Simulation summary

Formula & Case & Theory & Remark & Arrhenius parameter E$_{a}$ for the rate constant from the adsorbed state at 250 °C [eV] & log10 of the first-order pre-exponential factor for reaction of the adsorbed species in s⁻¹ at 250 °C & log10(k/s⁻¹) from the adsorbed state at 250 °C & log10 of the reverse rate constant in s⁻¹ at 250 °C & log10 γ (γ = reaction probability per collision) at 250 °C \\
\hline
Si$_{3}$N$_{4}$ (amorphous, 4.3 F and 4.3 NH per nm² of surface) & reaction Mo(CO)6 → Mo(CO)5* + CO, 1.16 nm² supercell, gas pressure 10 Pa & transition-state theory on r2SCAN+rVV10 & this method missed its lab check on sticking probabilities; its edge-sharing tetrahedra may be unusually reactive; one patch of a glass that a learned potential made; the slab has a lower form & 1.34 & 13.1 & 0.3 & 6.0 & -11.9 \\